First-principles data

When the (110) Y₃RhPd₂InSn₂ surface (space group #38) (thickness t = 3.6 Å) is calculated with r2SCAN meta-GGA, the work function is 3.3 eV.

We ran r2SCAN+rVV10 on the (100) ZrNi₂Si₂ surface (space group #139) (thickness t = 7.5 Å) and found that its work function is 4.7 eV.

When the (100) NiS₂ surface (space group #58) (thickness t = 18.1 Å) is calculated with SOGGA, the work function is 5.0 eV.

When the (001) surface of NbPtAu (space group Cmcm) (4.6 Å film) is calculated with DFT (PBEsol), the work function is 4.9 eV.

When the (100) Cu₃Sn surface (space group #139) (thickness t = 9.6 Å) is calculated with r2SCAN+SOC, the work function is 4.5 eV.

When the (112̄0) ZnInF₆ surface (space group #148) (thickness t = 13.2 Å) is calculated with r2SCAN+rVV10+SOC, the work function is 10.3 eV.

We ran r2SCAN meta-GGA on the (110) FePtCu₂ surface (space group #99) (thickness t = 9.5 Å) and found that its work function is 4.8 eV.

We ran DFT-LDA on the (0001) CdSb₂ surface (space group #164) (thickness t = 16.4 Å) and found that its work function is 5.1 eV.

We ran DFT (PBEsol) on the (112̄0) CaPtGa surface (space group #187) (thickness t = 8.6 Å) and found that its work function is 3.8 eV.

When the (010) Nb₅Ge surface (space group #65) (thickness t = 20.3 Å) is calculated with r2SCAN meta-GGA, the work function is 4.9 eV.

We ran DFT (PBEsol) on the (112̄0) K₂MgCoH₆ surface (space group #164) (thickness t = 5.7 Å) and found that its work function is 2.5 eV.

When a (101)-oriented film of BaMgAu (around 12 Å in thickness, indices relative to the ordered structure's axes, outermost Au exchanged for Si) is calculated with r2SCAN meta-GGA, the work function is 3.4 eV.

When the (001) ScNbP surface (space group #62) (thickness t = 12.3 Å) is calculated with r2SCAN meta-GGA, the work function is 3.5 eV.

When the (100) BaEu₂NiO₅ surface (space group #71) (thickness t = 5.7 Å) is calculated with DFT (PBEsol), the work function is 3.2 eV.

We ran HSE06+D3(BJ) on a 2D slab of SbTeBr (space group #156) (5L) (remark: doubtful) and found that its work function is 6.8 eV.

We ran HSE12s on the (112̄0) Sc₃Zn₂Ga surface (space group #164) (thickness t = 4.7 Å) and found that its work function is 3.7 eV.

We ran DFT-LDA on the (110) B2 FeSi surface (thickness t = 13.5 Å) and found that its work function is 5.2 eV.

We ran BLYP on the (101̄0) Y₃IrNi₂Al₃ surface (space group #189) (thickness t = 12.1 Å) and found that its work function is 2.1 eV.

We ran r2SCAN meta-GGA on the (010) BaPt₂GeBi surface (space group #11) (thickness t = 4.7 Å) and found that its work function is 2.8 eV.

When a neutral V_S center (site 3 of 6) in a sheet of ordered HfS₁.₅Se₀.₅ (36 atoms per supercell) is calculated with r2SCAN+rVV10, the work function is 4.8 eV.

We ran rMS-RPBEl on the (101) PdIn₄ surface (space group #125) (thickness t = 8.5 Å) and found that its work function is 4.0 eV.

We ran MS-B86bl on the (001) Sc₃Se₂S surface (space group #71) (thickness t = 11.4 Å) and found that its work function is 2.9 eV.

When the (010) Hf₆CN₅ surface (space group #65) (thickness t = 20.4 Å) is calculated with DFT (PBEsol), the work function is 2.3 eV.

When the (101̄0) Sr₃PtGa₃Ge₂ surface (space group #189) (thickness t = 6.2 Å) is calculated with HSE12s, the work function is 3.1 eV.